* Ag2Al (Cmcm): r2SCAN meta-GGA Debye temperature ΘD from the average sound velocity 275.5 K
* orthorhombic yttrium orthotantalate (YTaO4) (Cmc2_1, no. 36): optPBE-vdW Debye temperature ΘD from the average sound velocity 439.7 K
* rhombohedral Ba2BiCl (R-3m, no. 166): r2SCAN meta-GGA Debye temperature ΘD from the average sound velocity 147.5 K
* monoclinic Nb2PdTe4 (C2/m, no. 12): DFT (PBEsol) Debye temperature ΘD from the average sound velocity 230.7 K
* tetragonal Cl3CsLi2 (P-4m2, no. 115): DFT-LDA Debye temperature ΘD from the average sound velocity 231.0 K
* trigonal Pb2SrTe3 (P-3m1, no. 164), at the lattice parameters of SrSn2Te3: HSE06 hybrid DFT Debye temperature ΘD from the average sound velocity 192.9 K
* orthorhombic BaCu2Ga5 (Immm, no. 71): DFT (PBEsol) Debye temperature ΘD from the average sound velocity 296.8 K
* SnSi5 (P2/c): GFN1-xTB (tight binding) Debye temperature ΘD from the average sound velocity 416.3 K